[r2SCAN+rVV10] Ti4CN3 [Pm-3m]: transverse elastic wave velocity in the polycrystal = 6.461 km s⁻¹, θD from elastic constants = 1000 K
[PET-OMat-S (machine-learned potential)] Ti5Ge3 [P63/mcm], Ta on the Ti site (8-fold site), 1 in 20: substitution energy = 0.5 eV